| Compound | Case | Theory | Remark | Relative enthalpy at 298 K (vs. separated reactants) [kJ mol⁻¹] |
|---|---|---|---|---|
| reactant complex of the gas-phase abstraction WH2Cp2 + CF3 → WHCp2 + CHF3 | multiplicity: doublet | PW6B95-D3(BJ)//ωB97X-D3(BJ) | not checked against measurements; strong spin-orbit coupling is left out | -38.2 |
| prereactive complex in the gas-phase abstraction reaction of Hf(CH₃O)₄ with OH forming Hf(CH₃O)₃(HCHO) and H₂O | multiplicity: doublet | PW6B95-D3(BJ)//ωB97X-D3(BJ) | not checked against measurements | -93.4 |
| pre-reaction complex of the gas-phase ligand exchange YCl₃ + SiH₂Cl₂ → YHCl₂ + SiHCl₃ | spin multiplicity 1 | r2SCAN-D4//ωB97X-D3(BJ) | not checked against measurements | -60.1 |
| pre-reaction complex of the gas-phase ligand exchange MoHF₅ + AlH₃ → MoH₂F₄ + AlH₂F | spin multiplicity 1 | PBE0-D3(BJ)//ωB97X-D3(BJ) | not checked against measurements | -28.0 |